compound, space group, experiment, functional, result
K2PtS2, Immm, -, DFT (r2SCAN), field gradient Vzz (K) 1.25 ×10²¹ V/m²; field gradient's asymmetry (K) 0.79; quadrupole coupling size (K) 1.82 MHz; highest NQR line (K) 1.00 MHz; field gradient Vzz (S) -10.5 ×10²¹ V/m²; field gradient's asymmetry (S) 0.60
SrNiIn5, No. 123, -, DFT (r2SCAN), states at the Fermi level per eV per atom of its element (Sr 4d) 0.36; states at the Fermi level per eV per atom of its element (Ni 3d) 0.45; states at the Fermi level per eV per atom of its element (In 5s) 0.078; states at the Fermi level per eV per atom of its element (In 5p) 0.30
Mn2GeSe4, No. 121, Mn2GeSe4 (orthorhombic): density 5.062 g/cm³ (X-ray density from lattice parameters), r2SCAN+rVV10, shear modulus 13.5 GPa; Young's modulus 35.6 GPa; Poisson ratio 0.32; density 4.62 g/cm³; hydrostatic bulk modulus 30.7 GPa; universal anisotropy index 2.2
NaSi2O4(OH)·H2O, No. 43, -, hybrid DFT (HSE06), theoretical least direct gap 7.00 eV; theoretical band gap with spin-orbit coupling 6.98 eV
CuRe2O8·4H2O, No. 2, -, r2SCAN+rVV10, electron mass (at 6° from b) 30 m_e
Ba2BeNpS5, Cmc21, -, r2SCAN+rVV10, "electrons per atom (filled shells, Ba 5p) 6.0; band centre from the valence band top (filled shells, Ba 5p) -11.84 eV; electrons per atom (filled shells, Np 6d) 2.3; electrons per atom (filled shells, Np 5f) 3.9; band centre from the valence band top (filled shells, Np 5f) -0.61 eV; electrons per atom (filled shells, S 3p) 4.8"
MoGaGe, No. 153, -, DFT (r2SCAN), permittivity at 633 nm (ε1) 16; permittivity at 633 nm (ε2) 18
Ba2Pd2SbAs, No. 187, -, r2SCAN+rVV10, formation energy -1.0 eV/atom
NaTlFeBr5, No. 15, -, r2SCAN+U+rVV10, volume 33 Å³/atom
Ca3Zn2Si2, No. 12, -, DFT (r2SCAN), elastic constant (C46) 3.1 GPa
Ba3Si2, No. 96, -, DFT (r2SCAN), shear modulus 17.2 GPa; Young's modulus 43.8 GPa; Poisson ratio 0.28; density 4.60 g/cm³; hydrostatic bulk modulus 32.3 GPa; universal anisotropy index 0.56
Mg2Ag2Sn, P4/mbm, -, DFT (r2SCAN), interband ε2 (3 eV) 6.8; interband ε2 (5 eV) 2.2
Sc8Fe2In, No. 44, -, DFT (r2SCAN), states at the Fermi level per eV per atom of its element (Sc 3d) 0.63; states at the Fermi level per eV per atom of its element (Fe 3d) 0.89; states at the Fermi level per eV per atom of its element (In 5s) 0.010; states at the Fermi level per eV per atom of its element (In 5p) 0.21
LaCu4Zn8, I4/mmm, -, DFT (r2SCAN), permittivity at 633 nm (ε1) -9.7; permittivity at 633 nm (ε2) 23
AcPdRuO6, No. 163, -, DFT (r2SCAN), hole mass (in the ab plane) 7.3 m_e; hole mass (along c) 33 m_e
CaRh2Cu4, I4/mmm, -, DFT (r2SCAN), mean Bader charge (Ca) 1.38 e; mean Bader charge (Rh) -0.47 e; mean Bader charge (Cu) -0.11 e